First-principles data

DFT-r2SCAN gives the (0001) surface of Ca3YO4 (R-3m) a surface formation energy of 0.94 J/m².

r2SCAN+rVV10 gives a (011̄8)-oriented surface of ZnBeSeS (R3m, #160) a surface formation energy of 0.71 J/m².

DFT-PBEsol predicts that a (100)-oriented surface of Li₂In₃Ge₃ (I4̄m2, #119) has a surface formation energy of 0.72 J/m².

DFT-r2SCAN predicts that a (0001)-oriented surface of Cs₂Lu₄Ga₄Hf₄O₂₁ (P3, #143) has a surface formation energy of 0.25 J/m².

DFT-r2SCAN predicts that a (021)-oriented surface of Nd₃WCr₂B₁₂ (Cmmm, #65) has a surface formation energy of 2.44 J/m².

DFT-r2SCAN gives a (202̄3)-oriented surface of LaS (P6₃/mmc, #194) a surface formation energy of 0.86 J/m².

DFT-r2SCAN predicts that a (111)-oriented surface of half-Heusler LiAlSi (remark: may be polar) has a surface formation energy of 1.03 J/m².

DFT-r2SCAN gives a (331)-oriented surface of LiMnIr₆ (Fm3̄m, #225) a surface formation energy of 2.37 J/m².

DFT-r2SCAN predicts that a (011̄1)-oriented surface of Ni₂Be₂P (P3m1, #156) (without spin polarization) has a surface formation energy of 1.94 J/m².

DFT-PBEsol gives a (011)-oriented surface of Tl₂Sb₂O(PO₄)₂ (P2₁/c, #14) a surface formation energy of 0.17 J/m².

DFT-r2SCAN gives a (110)-oriented surface of La₆Ni₃Pd₃P₁₆S (P4̄3n, #218) (without spin polarization) a surface formation energy of 1.08 J/m².

DFT-r2SCAN gives the (001) surface of Mo2B (Fddd) a surface formation energy of 3.49 J/m².

DFT-r2SCAN gives the (021) surface of CaPd3O6 (Cmmm) a surface formation energy of 1.11 J/m².

DFT-r2SCAN predicts that a (111)-oriented surface of La₃Ti₂Ge₂Si₂N₁₁ (Pba2, #32) has a surface formation energy of 1.58 J/m².

DFT-r2SCAN predicts that a (112̄0)-oriented surface of Be₁₀O₇N₂ (P3m1, #156) has a surface formation energy of 1.75 J/m².

DFT-r2SCAN predicts that a (0001)-oriented surface of NaNbTe₂ (P6₃/mmc, #194) (remark: may be polar) has a surface formation energy of 0.75 J/m².

DFT-r2SCAN predicts that a (110)-oriented surface of ordered Cd₀.₅Zn₀.₅GeAs₂ (I4̄, #82) has a surface formation energy of 0.63 J/m².

DFT-r2SCAN predicts that a (001)-oriented surface of CrFeB₄ (Pmmn, #59) has a surface formation energy of 2.75 J/m².

r2SCAN+rVV10 predicts that the (301) surface of BiInTe (Pnma) (remark: perhaps lowered by a distortion) has a surface formation energy of 0.49 J/m².

r2SCAN+rVV10 predicts that the (10-17) surface of SnSb2Te4 (R3m) has a surface formation energy of 0.40 J/m².

DFT-r2SCAN predicts that a (121̄)-oriented surface of ordered ZnHf₀.₅Ti₀.₅N₂ (Pc, #7) (remark: may be polar) has a surface formation energy of 1.46 J/m².

r2SCAN+rVV10 gives a (010)-oriented surface of Zn₃AsI₃ (Pmm2, #25) a surface formation energy of 0.31 J/m².

DFT-r2SCAN gives the (21-1) surface of ScGaTi4Nb2O16 (P2) a surface formation energy of 1.05 J/m².

DFT-r2SCAN gives the (211) surface of LiSr4B3P6 (Im-3m) (remark: may be polar) a surface formation energy of 0.77 J/m².